formula, space group, system, theory, remark, highest zone-center phonon frequency [cm⁻¹]
Bi4Se4Br3Cl, Cm, -, DFT (LDA), without LO-TO splitting, 200
Sr2GeSe3, P-3m1, -, DFT (PBEsol), without LO-TO splitting, 184
BaPt2BAs, I4mm, -, PET-OMat-S (machine-learned potential), without LO-TO splitting, 407
BaAl2Se2Te2, Cccm, +2% uniaxial strain along [100], DFT (r2SCAN), without LO-TO splitting, 395
NiAs-type ScTe, -, -, DFT (r2SCAN), without LO-TO splitting, 211
SrAu2GeSn, Imm2, -, DFT (r2SCAN), without LO-TO splitting, 214
PbCuAgGeS3Se, P1, -, DFT (PBEsol), without LO-TO splitting, 377
Mn2Ge, P63/mmc, -, hybrid DFT (HSE06), doubtful; without LO-TO splitting, 222
ScNi5, F-43m, -, hybrid DFT (HSE06), without LO-TO splitting, 398
MnCuGa, P6_3/mmc, -, PET-OMat-S (machine-learned potential), without LO-TO splitting, 252
1T-SnSe2, P-3m1, +1.5% biaxial strain in the (0001) plane, rev-vdW-DF2, without LO-TO splitting, 227
antiperovskite Sr3SnO, -, +1.6% uniaxial strain along [001], DFT (PBEsol), without LO-TO splitting, 252
BaSr2Mg, P4/mmm, -, DFT (PBEsol), without LO-TO splitting, 163
AlB4P4Sb, I-4, -, DFT (PBEsol), without LO-TO splitting, 730
BaAgZn2, R-3m, -, PET-OMAD-S (machine-learned potential), without LO-TO splitting, 175
MgLaScCd, F-43m, +2% uniaxial strain along [100], SevenNet-0 (machine-learned potential), without LO-TO splitting, 156